Calculated properties

Formula	Space group	System	Functional	Remark	Average electron effective mass [m0]	experimental value
Sr3As2O8	R-3m, No. 166	constrained to the Sr3Nb2O8 lattice	PBEsol	-	0.39	-
Cd6SSe2Te3	Pm	-	PBEsol	-	0.05	-
Nb2O5	P-1, No. 2	-	LMBJ	-	1.21	Nb2O5 (phase not stated): electron mass = 3 m_e (density-of-states)
Li2InGaS4	I-42m	-	PBEsol	-	0.23	-
Cu2ZnGa2S5	Cm, No. 8	biaxially strained by +2.4% in the (010) plane, cell otherwise fixed	r²SCAN	-	0.16	-
Cd3Be5S4Se4	P3m1, No. 156	at 8 gigapascals	PBEsol	-	0.21	-
C10H12P2O4	P-1, No. 2	at 0.5 gigapascals	LDA	-	1.58	-
Ga4Al4Se7S	P3m1	-	LDA	-	0.22	-
Gd2Si2O7	C2/m, No. 12	-	HSE12	-	0.53	-
AgGaS2	R3m	on the lattice of AgAlS2	HSE06	-	0.30	-
NaAuH2S2	Pm, No. 6	constrained to the NaAgH2S2 lattice	r²SCAN	-	0.24	-
Cu2Mo2O7	P-1, No. 2	-	HSE06	doubtful	2.41	-